According to r2SCAN+rVV10, Hg4Si3GeTe4 (P3m1) (remark: doubtful: two programs disagree under rVV10) has a cell length c of 5.425 Å. At the DFT-PBEsol level, MoPt (P4/nmm) shows a V/N of 15.1 Å^3/atom. According to GW (G0W0 from HSE06), CaCd2ZnO4 (Imma) has a theoretical direct band gap of 2.173 eV. At the r2SCAN+D3(BJ) level, beta-gold monoselenide (C2/m) (+1.5% uniaxial strain along [001]) shows a maximum first-shell bond length around selenium of 2.499 Å. At the DFT-r2SCAN level, Ti2VC3 (P-3m1) shows a resistivity ρ at 300 K of 33.9 μΩ-cm. According to PET-MAD-S 1.6 (machine-learned potential), CaTiGa (P4/nmm) has a c44 of 33.74 GPa, a Poisson's ratio (Hill) of 0.260, a polycrystalline longitudinal sound velocity of 5.431 km/s, a speed of sound (shear waves, polycrystal) of 3.091 km/s and a Debye temperature Θ_D from the average sound velocity of 359.9 K. According to DFT-r2SCAN, LuInV2O8 (I-4m2) (remark: without LO-TO splitting) has an ω_max(Γ) of 934 cm-1. At the DFT-HSE06 level, Mo2PtCu (Pmm2) (remark: doubtful: it includes the strain energy of another functional's geometry) shows a heat of formation of -0.03 eV atom⁻¹. At the DFT-PBEsol level, BaAl2Te4 (I422) (remark: without LO-TO splitting) shows an ω_max(Γ) of 343 cm-1. According to DFT-PBEsol, CoPd3 (P4/mmm) (-2% biaxial strain in the (001) plane) has a N(E) within ~0.2 eV of E_F of 0.970 states/eV per atom, a mean Fermi velocity ⟨v_F⟩ of 3.827 10⁵ m/s, a spin polarisation of the electronic states near the Fermi level of -49.20 %, a maximum site-projected spin moment of 2.022 Bohr magnetons, a strain energy E_s of 7.621 meV per atom and an avg. in-plane stress (+ = tension) of -5.071 GPa. In experiments on unstrained CoPd3 (phase not stated), the ordered moment is 1.92 μB (for Co, neutron diffraction). According to DFT-HSE06, RhIn2 (Fm-3m) has a theoretical E_gap of 0.00 eV. According to DFT-r2SCAN, Na2AgTlBr2Cl4 (P1) has a theoretical E_gap of 0.92 eV. According to DFT-PBEsol, ZrTiV2Si2 (P4mm) has a heat of formation of -0.75 eV atom⁻¹. According to DFT-r2SCAN, L12 Fe3Pt (Pm-3m) (+1.5% biaxial strain in the (111) plane) (remark: without LO-TO splitting) has an ω_max(Γ) of 288 cm-1. At the DFT (LDA) level, PdGa2S4 (C2/m) shows a heat of formation of -0.60 eV atom⁻¹. At the DFT-HSE06 level, PtNi5 (Cmmm) shows a N(E) within ~0.2 eV of E_F of 0.286 states/eV per atom, a spin polarisation of the electronic states near the Fermi level of -25.58 % and a maximum site-projected spin moment of 1.000 Bohr magnetons. According to DFT-PBEsol, Rh3Cu6InSn2 (C2/m) (+4.5% shear strain between [010] and [100]) has a N(E) within ~0.4 eV of E_F of 0.369 states/eV per atom, a strain energy E_s of 6.494 meV per atom and a shear component of the stress tensor of 3.293 GPa. At the DFT-PBEsol level, ScGaO2Se (P4mm) shows a highest Γ-point phonon frequency of the simulation cell of 667.6 cm-1. At the r2SCAN+SOC level, TaNbW8Mo2 (P-1) shows a N(E) within ~0.4 eV of E_F of 0.372 states/eV per atom. At the DFT-r2SCAN level, BeCd2S3 (Cmc21) shows a V/N of 21.0 Å^3/atom. According to DFT-r2SCAN, Sc6CoNi3Zn2 (I4mm) (remark: without LO-TO splitting) has an ω_max(Γ) of 274 cm-1. At the r2SCAN+D3(BJ) level, lead(IV) chloride (I-42m) shows a heat of formation of -0.84 eV atom⁻¹. According to PET-OMAD-S (machine-learned potential), AlB2-type hafnium diboride (-1.5% uniaxial strain along [11-20]) has a strain energy E_s of 3.221 meV per atom and a σ (uniaxial, tension positive) of -7.192 GPa. At the DFT-PBEsol level, Mg6Ag2Pd (P-3m1) (remark: without LO-TO splitting) shows an ω_max(Γ) of 290 cm-1. According to PET-OMat-S (machine-learned potential), Rb2PtSe2 (Immm) (+1.2% biaxial strain in the (100) plane) has a V/N of 31.2 Å^3/atom. According to DFT-r2SCAN, Sr2HfSe4 (Pbam) has a crystal density of 5.601 g/cm³, an average nearest-neighbour interatomic distance of 2.784 Å, a cell parameter a of 7.667 Å, a unit cell dimension b of 12.46 Å, a cell length c of 4.158 Å and a mean first-shell distance at the Se site of 2.720 Å. At the r2SCAN+D3(BJ) level, RbCa2Cl5 (Immm) (at 1.5 GPa) shows a V/N of 25.4 Å^3/atom. At the TASK level, TlTaF6 (Fm-3m) shows a directionally averaged hole effective mass (harmonic mean) of 1.075 m_e. According to HISS, LaScGa2 (P4/mmm) (-1% uniaxial strain along [001]) (remark: without LO-TO splitting) has an ω_max(Γ) of 211 cm-1. At the DFT-HSE06 level, BaPtGa3 (I4mm) shows a V/N of 22.0 Å^3/atom. According to DFT-PBEsol, HfZr2BC (C2/c) (remark: doubtful: it relaxed to a cell whose proportions differ from the given one's by over 8%) has a V/N of 15.7 Å^3/atom. According to PET-OMat-S (machine-learned potential), HfScPdAu3 (Imm2) has a B_0 of 137 GPa.